{"formula": "hexagonal GaMgLu", "sg": "P-62m, No. 189", "xc": "r2SCAN meta-GGA", "net spin moment [Bohr magnetons per atom]": 0.0}
{"formula": "tetragonal K2FeC4N4", "sg": "P4/m, No. 83", "xc": "r2SCAN meta-GGA", "cell volume per atom [Å³ per atom]": 34}
{"formula": "cubic Rh2TiZr", "sg": "Fm-3m, No. 225", "xc": "r2SCAN meta-GGA", "cell volume per atom [Å³ per atom]": 16}
{"formula": "monoclinic Re3W2B2", "sg": "C2/c, No. 15", "xc": "r2SCAN meta-GGA", "cell volume per atom [Å³ per atom]": 12}